Simulation summary

- CdMn2Br6 in C2/m: HSE06 largest local magnetic moment (spin contribution) 4.569 Bohr magnetons
- Cd2CuP2O8 in P-1, (001) surface, 19.5 Å film: r²SCAN valence band maximum below the vacuum level 6.63 eV
- La2Rh2Au in P4/mbm, (100) surface, 11.1 Å film: HSE06 work function 2.69 eV
- GaPt<sub>12</sub>Sn<sub>3</sub> in No. 123, neutral gallium antisite on the platinum site (Ga<sub>Pt</sub>) (site 3 of 5), 32-atom supercell, elemental reference states: PET-OMat-S (machine-learned potential) formation energy E<sub>f</sub> 0.49 eV
- Bi<sub>2</sub>O<sub>5</sub>Sn in No. 36: PBEsol (remark: doubtful) hole effective mass (harmonic mean over directions) 1.677 mₑ
- AuRh<sub>2</sub>Y<sub>2</sub> in No. 127, (100) face, 10.7 Å thin film: PBEsol surface energy 1.63 J/m²
- F<sub>10</sub>LaLuSr<sub>2</sub> in No. 5: SevenNet-0 (machine-learned potential) cell volume per atom 14.6 Å3/atom
- PbMn2I6 in C2/m, neutral Pb-on-I antisite (next to 1 Mn and 2 Pb), 36-atom cell, from the pure elements: MACE-MPA-0+D3(BJ) (machine-learned potential) formation energy E<sub>f</sub> 2.85 eV
- BiPd<sub>3</sub> in No. 51, neutral missing bismuth atom (v<sub>Bi</sub>) (site 1 of 2), 32-atom supercell: r²SCAN average outward relaxation of the first-neighbor shell around the defect -0.062 angstrom, maximum change in position of a host atom 0.114 angstrom
- PdRb<sub>2</sub>SSe in No. 44, (100) face, 3.7 Å thin film: r²SCAN electron affinity 3.11 eV
- Ag<sub>7</sub>Pd<sub>2</sub> in No. 162: GAM theoretical energy gap 0.00 eV
- W2TiMoTe8 in P3m1, Bi substituting for Te (site 8 of 8), 1 in 24: OFR2 electronic density of states near the Fermi level (within about 0.4 eV) 0.363 states/eV per atom
- germanium(IV) sulfide in No. 43, carbon incorporated on the germanium sublattice (C<sub>Ge</sub>) (site 2 of 2), sublattice concentration 1/12: PBEsol theoretical widest DOS gap near the Fermi level E<sub>F</sub> 2.167 eV, theoretical occupied-unoccupied gap 2.167 eV [expt.: undoped GeS2 (phase not stated): band gap 3.4 eV]
- strontium iron niobate in No. 14, (010) face, 11.1 Å thin film: r2SCAN+rVV10 (remark: not the ground state) net magnetization 0.50 μB per atom
- ε-iron monosilicide in No. 198, tungsten incorporated on the iron sublattice (W<sub>Fe</sub>), sublattice concentration 1/16: PBEsol length of lattice vector a 4.440 angstrom, mean dopant–neighbour distance over the 13 closest atoms 2.590 angstrom, change in cell volume per atom 2.545 %
- Hf4GaN2 in P21/m, neutral Ga vacancy, 28-atom cell: HSE06 electronic density of states near the Fermi level (within about 0.4 eV) 0.268 states/eV per atom
- Sn2SiSe2S2 in Cm: TASK (remark: doubtful: the cells may differ in a second way, such as a distortion that only some of them made, so their differences needn't come from the stated change) electron band mass 0.58 mₑ
- BPd<sub>2</sub> in No. 58, tungsten incorporated on the palladium sublattice (W<sub>Pd</sub>), sublattice concentration 1/16: HSE06 electronic density of states near the Fermi level (within about 0.4 eV) 0.247 states/eV per atom
- Hf8Al2C3N3 in P-3m1, As substituting for N (site 2 of 2), 1 in 9: BLYP electronic density of states near the Fermi level (within about 0.4 eV) 0.281 states/eV per atom
- ZrTiAg in P4/nmm, (110) surface, 9.8 Å film: r²SCAN electronic density of states near the Fermi level (within about 0.2 eV) 1.193 states/eV per atom
- AlCaCuZn in No. 160, neutral missing copper atom (v<sub>Cu</sub>), 32-atom supercell: r²SCAN average outward relaxation of the first-neighbor shell around the defect -0.020 angstrom, maximum change in position of a host atom 0.179 angstrom
- Al<sub>3</sub>Nb<sub>2</sub>Pt in No. 194: r²SCAN electronic density of states near the Fermi level (within about 0.4 eV) 0.391 states/eV per atom
- CoF<sub>4</sub>Rb<sub>2</sub> in No. 139: PBEsol ΔE<sub>f</sub> -2.29 eV per atom
- CoGe<sub>4</sub>Pt<sub>2</sub> in No. 12, (110) face, 9.5 Å thin film: HSE12 electronic density of states near the Fermi level (within about 0.2 eV) 0.203 states/eV per atom